Task: estimate the r²SCAN + spin-orbit coupling result for electrons in Sr2AlO3F in P4/nmm.
Answer: thermopower at 900 K for a doping level of 1e+18 cm⁻³ -588 uV/K, thermopower at 900 K for a doping level of 1e+19 cm⁻³ -391 uV/K, thermopower at 900 K for a doping level of 1e+20 cm⁻³ -208 uV/K and thermopower at 900 K for a doping level of 1e+21 cm⁻³ -70 uV/K